[r2SCAN+rVV10] α-cristobalite SiO₂(101) surface with 4.9 single silanol groups/nm², reaction O-H* + In(NMe2)3 → O-In(NMe2)2* + HNMe2 (first ligand exchange), 1.63 nm² supercell (remark: not checked against measurements; other bonds change too): reaction energy (from the separated reactants to the separated products) = -2.55 eV, reaction energy (from the separated reactants to the adsorbed products, before desorption) = -3.55 eV, desorption energy of the gaseous product = 1.00 eV